## tetragonal (P42/nmc) HfO2 with La on 6.25% of the cation sites and F on 3.12% of the anion sites, stress-free, one quasi-random Hf30La2O62F2 cell
r2SCAN+rVV10 results
remark: the tetragonal cell is distorted, and is tetragonal only on average
ECN of La: 7.8
average bond length of La: 2.420 Å
ECN of Hf: 6.6
average bond length of Hf: 2.135 Å
ECN of O: 3.3
average bond length of O: 2.144 Å

## amorphous In-Zn oxide (In:Zn = 1:3), Zn atom (bonded to 4 O; 3.73 Å from the defect) at an O vacancy (charge 0; the missing O was bonded to 1 In and 3 Zn; nearest metals In at 1.7 Å, Zn at 1.8 Å, Zn at 1.9 Å, Zn at 2.3 Å and Zn at 3.4 Å)
r2SCAN results
remark: not checked against measurements; a learned potential made the glass; with the core hole its sign may differ
initial-state chemical shift of the Zn 1s binding energy from its mean in the defect-free film: 0.06 eV
initial-state Zn 1s core-level binding energy shift relative to the same atom in the defect-free structure: -0.47 eV